DFT results

Crystal, Case, Method, Remark, Result
clean (110) surface of tungsten, "reaction C7H18NO2Si* → C3H8N* + C4H10O2Si* at a full inhibitor layer of (3-aminopropyl)triethoxysilane (bound by APTES → SiC7H18NO2* + C2H5O*; 1.3 per nm²), 1.48 nm² supercell", optB88-vdW//r²SCAN+rVV10, r2SCAN+rVV10 missed its lab check on layers' densities and losses, activation barrier 0.82 eV
a-HfO2 with an OH site density of 6.7 sites/nm², "reaction O-H* + Hf(NMe2)4 → O-Hf(NMe2)3* + HNMe2 (Hf(NMe2)4 = tetrakis(dimethylamido)hafnium) at a full inhibitor layer of dichlorodimethylsilane (bound by SiMe2Cl2 + H* → SiC2H6Cl* + HCl; 3.3 per nm²), lateral cell area 1.19 nm², under 10 Pa of gas", transition-state theory on r²SCAN+rVV10, "not checked against measurements; a surface atom is drawn up, over an unknown barrier; one patch of a glass that a learned potential made; with estimated vibrations", "log10 of the net rate per site in s⁻¹, ignoring competing reactions (150 °C) -27.6; log10 of the net rate per site in s⁻¹, ignoring competing reactions (250 °C) -23.4; log10 of the net rate per site in s⁻¹, ignoring competing reactions (350 °C) -20.4"
"Si(100)-(2×1), with one H on each dimer atom", "tetraisopropoxohafnium adsorbed, 2.36 nm² cell", transition-state theory on optB88-vdW//r²SCAN+rVV10, not checked against measurements, log10 of the rate constant of molecular desorption in s⁻¹ (150 °C) 8.2; log10 of the rate constant of molecular desorption in s⁻¹ (250 °C) 10.3; log10 of the rate constant of molecular desorption in s⁻¹ (350 °C) 11.8; log10 of the rate constant of molecular desorption in s⁻¹ (450 °C) 12.8
β-Si3N4(0001) with 6.0 Cl and 6.0 NH per nm², "bis(ethylcyclopentadienyl)ruthenium adsorbed, 1.50 nm² cell, gas at 10 Pa", transition-state theory on HSE06-D3(BJ)//r²SCAN+rVV10, not checked against measurements, "log10 of the equilibrium fractional coverage by the intact molecule, ignoring reactions (250 °C) -7.5"